First-principles data

cubic perovskite LAO, +1.5% biaxial strain in the (111) plane by PET-MAD-S 1.6 (machine-learned potential) (remark: without LO-TO splitting) => top zone-centre optical mode 627 cm^-1
cubic strontium hafnate (space group Pm-3m), at 3 GPa by BLYP => conduction-band effective mass 0.50 m0
cubic ScAlO3 (scandium aluminate) (space group Pm-3m) by PW91 => calculated lowest direct bandgap 2.241 eV
trigonal ordered Sc0.5Al0.5N (space group P3m1), -1.5% biaxial strain in the (0001) plane by PET-OMAD-S (machine-learned potential) => strain energy E_s 3.969 meV per atom, mean biaxial stress (tension positive) -3.416 GPa
orthorhombic ordered Ca0.5Sr0.5TiO3 (space group Pmm2), -1% biaxial strain in the (001) plane by rigid-ion Morse (force field) (remark: doubtful) => volume 11.6 Å3/atom
berlinite-type gallium orthophosphate by PBE => relative energy vs. the C2221 polymorph 5.23 meV per atom
monoclinic ordered Hf0.6Zr0.4N (space group C2/m), +4.5% biaxial strain in the (001) plane, other dimensions held by PBE => average nearest-neighbor distance 2.280 Å, shortest Hf nearest-neighbour distance 2.256 Å, distance from Hf to its farthest first-shell neighbor 2.380 Å
cubic PbTiBa2O6 (space group Fm-3m) by PBE => unit-cell edge length a 8.368 Å, crystallographic density D_x 7.093 g/cc, average nearest-neighbor distance 2.203 Å
hexagonal MoSnS4 (space group P-6m2), -1.2% biaxial strain in the (0001) plane by rev-vdW-DF2 => perpendicular strain ε_⊥ along the (0001) normal 0.515 %
orthorhombic MoW2O9 (space group Cmmm), +1.6% biaxial strain in the (100) plane, other dimensions held by PBE => calculated E_g 0.22 eV
Ni12HgAl3 (space group P4/mmm) by PBE => near-Fermi-level density of states (DOS, window half-width ≈ 0.4 eV) 0.979 states/eV per atom, spin polarisation in the vicinity of the Fermi level -33.91 %, largest local magnetic moment (spin contribution) 0.322 μ_B
In2GaAlS6 (space group R3) by SevenNet-0 (machine-learned potential) => wavenumber of the lowest-lying optical phonon at the Brillouin zone centre (negative if imaginary) 43.43 cm^-1